{"compound": "orthorhombic Hf2FeIr3", "space_group": "Cmmm, orthorhombic", "system": "+1.5% axial strain along [001] at fixed cross-section", "method": "PBEsol+DMFT", "largest local d moment surviving at long times in the paramagnet [Bohr magnetons]": 1.835, "largest instantaneous d-electron local moment [Bohr magnetons]": 2.333}
{"compound": "hexagonal TiFe6Ge4Si2", "space_group": "P6/mmm, hexagonal", "system": "ε_[1-100] = -1.5%, uniaxial", "method": "PBEsol+DMFT", "largest local d moment surviving at long times in the paramagnet [Bohr magnetons]": 0.970, "largest instantaneous d-electron local moment [Bohr magnetons]": 1.887, "quasiparticle mass renormalisation": 2.199}
{"compound": "orthorhombic Ti3Ag3Au", "space_group": "Cmmm, orthorhombic", "system": "-2.4% equibiaxial strain in (010)", "method": "PBEsol+DMFT", "largest local d moment surviving at long times in the paramagnet [Bohr magnetons]": 0.577, "largest instantaneous d-electron local moment [Bohr magnetons]": 1.753, "quasiparticle mass renormalisation": 1.480}
{"compound": "tetragonal NiIn4Ag", "space_group": "P4/mmm, tetragonal", "system": "+0.5% equibiaxial strain in (001)", "method": "PBEsol+DMFT", "largest local d moment surviving at long times in the paramagnet [Bohr magnetons]": 0.046, "largest instantaneous d-electron local moment [Bohr magnetons]": 0.925, "quasiparticle mass renormalisation": 1.101}
{"compound": "rhombohedral Pd3NiSn2Sb6", "space_group": "R-3, rhombohedral", "method": "PBEsol+DMFT", "largest local d moment surviving at long times in the paramagnet [Bohr magnetons]": 0.018, "largest instantaneous d-electron local moment [Bohr magnetons]": 0.994, "quasiparticle mass renormalisation": 1.018}
{"compound": "TiMoCo4Ag2", "space_group": "P-4m2", "method": "PBEsol+DMFT", "largest local d moment surviving at long times in the paramagnet [Bohr magnetons]": 0.192, "largest instantaneous d-electron local moment [Bohr magnetons]": 1.806, "quasiparticle mass renormalisation": 1.363}
{"compound": "tetragonal Re3FePdNi3", "space_group": "P4mm, tetragonal", "system": "cell parameters taken from Co3FePdNi3", "method": "PBEsol+DMFT", "largest local d moment surviving at long times in the paramagnet [Bohr magnetons]": 2.150, "largest instantaneous d-electron local moment [Bohr magnetons]": 2.546}
{"compound": "trigonal La3TiAl2O9", "space_group": "P-3m1, trigonal", "method": "PBEsol+DMFT", "largest local d moment surviving at long times in the paramagnet [Bohr magnetons]": 0.902, "largest instantaneous d-electron local moment [Bohr magnetons]": 1.361}